zircon-type hafnium silicate, pair made of a P-for-Si substitution and antisite Si on the Hf sublattice, ground-state structure at each charge state q
functional: DD-r2SCAN
remark: the supercell may bias an open shell's anisotropy; not checked against measurements
lowest eigenvalue of the elastic dipole tensor in charge state 0 (positive for lattice expansion): -7.9 eV
intermediate eigenvalue of the elastic dipole tensor in charge state 0 (positive for lattice expansion): -2.3 eV
highest principal component of the elastic dipole tensor, P_max (charge state 0, positive for expansion of the host): 4.7 eV

(01-12) InF3, ligand transfer F* + SiCl4 → Cl* + SiFCl3, which hands Cl to a top In atom (originally bonded to 6 F; already with 1 Cl in place of as many F), 1.17 nm^2 surface supercell
functional: HSE06-D3(BJ)//r2SCAN+rVV10
remark: r2SCAN+rVV10 missed its lab check on barriers; a lower path may exist
activation energy from the adsorbed state: 0.70 eV
apparent activation barrier relative to the separated reactants: 0.21 eV

C [Fd-3m], B on C's site next to interstitial H, net spin 0 μB at charge 0 and 1 μB at charge -1
functional: HISS
remark: the pair isn't bound at some charges
ΔQ (0/-1): 2.50 amu^½ Å
maximum displacement of any atom between the q = 0 and q = -1 geometries: 1.18 angstrom

amorphous In-Ga-Zn-O (In:Ga:Zn = 3:1:1), Zn atom (bonded to 4 O; 2.66 Å from the defect) at an O vacancy (charge +2; the missing O was bonded to 3 In and 1 Zn; nearest metals In at 2.5 Å, In at 2.6 Å, Zn at 2.7 Å, In at 2.9 Å and In at 3.4 Å)
functional: HSE06 on r2SCAN geometries
remark: such values missed their lab check; a learned potential made the glass
C_Q(⁶⁷Zn): -41.1 MHz